DFT results

Crystal	System	Theory	Smallest interatomic distance between non-bonded adsorbate C and surface Ge atoms [angstrom]	Largest Δr(C–O) upon adsorption [angstrom]
CO adsorption on SH- and H-covered Ge(100)-2×1, one SH and one H per dimer, all SH on the same side of the row	coverage 0.78 × 10¹⁴ cm⁻², molecular state	r2SCAN+rVV10	3.51	0.001